Crystal, Symmetry, Case, Theory, Electronic density of states near the Fermi level (within about 0.4 eV) [states/eV per atom]
NaAuGe, #44, "Pd_Au center, 1 of 8 replaced", HSE06, 0.271
La2CuZn4Ga3, #21, "Li_Zn center (site 3 of 3), 1 of 12 replaced", AM05, 0.462